DFT results

## Hf5ZnB8 (R-3m), partner: Cu(111)
r2SCAN results
r2SCAN work of adhesion to Cu(111): 3.77 J m⁻²
Wad/W_coh with Cu(111) (r2SCAN): 1.20

## SnNb10Ta2C4P7 (#187)
r2SCAN results
r2SCAN work of adhesion to Cu(111): 3.55 J m⁻²
Wad/W_coh with Cu(111) (r2SCAN): 1.13

## Ta6NaC6F2 (#115), partner: Cu(111)
r2SCAN results
r2SCAN work of adhesion to Cu(111): 0.28 J m⁻²
Wad/W_coh with Cu(111) (r2SCAN): 0.09
specific interfacial energy in contact with copper (111) using the r2SCAN functional: 1.35 J m⁻²